Computed values

## Eu2O2Se (space group No. 164), under uniaxial strain of -3% in the [11-20] direction
DFT (PBEsol) results
volume: 17.8 Å3/atom

## Mg2PbS3 (space group P-3m1)
DFT (PBEsol) results
elastic tensor component C13: 48.27 GPa
elastic tensor component C33: 130.0 GPa
elastic tensor component C44: 49.07 GPa
Poisson's ratio (Hill): 0.258
longitudinal acoustic velocity (polycrystalline average): 5.088 km s⁻¹
polycrystalline transverse sound velocity: 2.906 km s⁻¹

## BeHg2Te3 (space group P3m1)
r2SCAN meta-GGA results
formation energy from the elements: -0.20 eV per atom

## MgCd5S6 (space group Cm), -1.2% biaxial strain in the (010) plane
BEEF-vdW results
volume: 25.7 Å3/atom

## Mg3HgSe2Te2 (space group R3m)
rSCAN results
mh* (harmonic average over directions): 0.251 mₑ

## Y3GaSe2 (space group No. 71), +2% biaxial strain in (001), no Poisson relaxation
DFT (PBEsol) results
lowest zone-center optical phonon frequency (negative if imaginary): 86.11 cm^-1

## TaMnIr2 (space group No. 119)
DFT (PBEsol) results
remark: not the ground state
longitudinal acoustic velocity (polycrystalline average): 4.957 km s⁻¹
polycrystalline transverse sound velocity: 2.690 km s⁻¹
Debye temperature from elastic constants: 368.7 K

## Sr2RuGa (space group No. 160), pressure: 1.5 GPa
DFT-LDA results
calculated VBM–CBM gap: 0.00 eV

## Rb2Pt3Te4 (space group No. 69)
DFT-LDA results
formation energy from the elements: -0.56 eV per atom

## SrCa5Se6 (space group C2/m)
r2SCAN meta-GGA results
volume: 26.9 Å3/atom

## Ti2Pt2GePb (space group No. 160)
DFT-LDA results
lowest zone-center optical phonon frequency (negative if imaginary): 73.43 cm^-1

## Hf5Mo (space group Cmmm), on the lattice of Ta5Mo
PBEsol+DMFT results
largest long-lived d-shell local moment in the paramagnetic state: 0.110 Bohr magnetons
largest unscreened (instantaneous) d-shell local moment: 1.700 Bohr magnetons
quasiparticle mass renormalization: 1.021